DFT results

At the DFT (r2SCAN) level, actinium fluoride (AcF3) (P63/mmc) shows an electronic dielectric permittivity εel (r2SCAN meta-GGA) of 2.62. At the DFT (PBE) level, LaSbTe (Pnma) shows a V/N of 31.7 Å^3/atom. At the DFT (r2SCAN) level, Ca2Mn2CoSi3 (P4/nmm) shows a largest local moment of 3.54 μB, a magnetization of 0.03 T, a spin polarization ratio at the Fermi energy (absolute value) of 13 % and an energy change from FM to the most stable non-FM ordering of -220 meV per magnetic atom. According to hybrid DFT (HSE06), NaBi2TaO6 (R3) has a calculated band-gap energy of 4.37 eV. At the DFT (r2SCAN) level, BaAgBi (P-6m2) shows a bulk modulus B0 of 38 GPa. At the PBEsol, fully quasi-harmonic level, Ba2ClF3 (P4/nmm) shows a PBEsol orientation-averaged coefficient of linear thermal expansion α at 300 K in the full quasiharmonic approximation of 24.3 10⁻⁶/K. According to r2SCAN+D4, La(OH)3·H2O (Pm) has a V/N of 9.1 Å^3/atom. According to DFT (r2SCAN), MgNbB3H (Cmcm) (spin polarization neglected) has a formation energy from the elements of -0.39 eV/atom.